First-principles data

formula; symmetry; case; functional; remark; result; lab value
HfZr3O8; I-42m; O migration by the vacancy mechanism, charge: -2, path: the easiest; HSE06 on a learned potential's paths; -; migration barrier 0.46 eV; -
PtCuSr₃O₆; C2/c; (001)-oriented surface, terminated by a half-occupied layer of O, with a half-occupied layer of Pt, O, a half-occupied layer of O and Sr beneath; DFT-r2SCAN; -; outer atoms move out from slab middle (O) -0.08 Å; -
V₃Ga₂O₈; Cmce; (021)-oriented surface, V-terminated, with 2 Ga beneath and, on the other side, terminated by 2 Ga, with 6 O beneath; DFT-r2SCAN; -; "mean surface energy 1.02 J/m²; mean tensile surface stress averaged over directions -1.7 N/m"; -
fluoborite (Mg₃BO₃F₃); -; fluorine monovacancy; r2SCAN with HSE06 band edges; -; emission width at 300 K (hole capture at charge 0) 0.86 eV; -
hcp erbium; -; (101̄1)-oriented surface, Er-terminated, with Er beneath; DFT-r2SCAN; -; work function 3.2 eV; Er (A3 (hcp), P63/mmc): work function 3.12 eV (thermionic)
AgBaSF; P4/nmm; silver monovacancy, Δμ at the growth limit of lowest defect ΔH_f; r2SCAN with HSE06 band edges; -; formation energy with Fermi level in mid gap -0.10 eV; -
Ni₂LaP₂; I4/mmm; (001)-oriented surface, terminated by a half-occupied layer of La, with P beneath; DFT-r2SCAN; -; tensile surface stress averaged over directions 1.3 N/m; -
CdS; P63mc; Cd vacancy, site 2b at 1/3 2/3 0.25, in the growth that favours it most; r2SCAN+rVV10 with HSE06 band edges; further charges may be stable; formation energy with Fermi level in mid gap 2.21 eV; -
double perovskite strontium yttrium niobate; -; (101̄)-oriented surface, O-terminated, with O and O beneath, from the bulk band edges; DFT-r2SCAN; -; electron affinity 2.3 eV; -
Ir₅Mn; P2/m; (101̄)-oriented surface, terminated by a half-occupied layer of Mn, with Ir beneath; DFT-r2SCAN; -; moment within spheres of topmost atoms (Mn) 3.94 μB; -
germanium (Ge); -; substitutional sulfur neighboring substitutional indium; DFT-HSE06; -; "transition level above valence band (+1/0) 0.56 eV; transition level below conduction band (+1/0) 0.19 eV"; -
TiGe2O6; C2/c; interstitial Ti, in the growth that favours it most; r2SCAN with HSE06 band edges; further charges may be stable; "formation energy with Fermi level at valence band top (charge +4) -10.08 eV; formation energy with Fermi level at valence band top (charge +3) -7.98 eV; formation energy with Fermi level at valence band top (charge +2) -4.25 eV"; -
Al₄SiO₈; C2/m; (201̄)-oriented surface, O-terminated, with Al beneath, from the bulk band edges; DFT-r2SCAN; -; ionization energy 9.5 eV; -
KMgP3O9; P-6c2; Mg vacancy, in the growth that favours it most; r2SCAN with HSE06 band edges; further charges may be stable; formation energy with Fermi level in mid gap 1.27 eV; -
4H-SiC; P63mc; Pb on C's site, site 2b at 1/3 2/3 0.44; DFT-HSE06; -; emission width at 300 K (electron capture at charge +1) 0.45 eV; -
sinoite (disilicon dinitride oxide); -; nitrogen monovacancy neighboring a substitutional aluminum impurity at the silicon site; PBE0; "Al_Si–v_N can rearrange into a lower defect; v_N(0) can rearrange into a lower defect; v_N can rearrange into a lower defect"; binding energy (positive if they attract) (Al_Si(-1) + v_N(0) → Al_Si–v_N(-1)) 0.57 eV; -